DFT results

InGeP [No. 186] by DFT (r2SCAN) => E_f 0.1 eV per atom
GaAlSb2 [No. 8] by MACE-MPA-0 (machine-learned potential) => E_f -0.2 eV per atom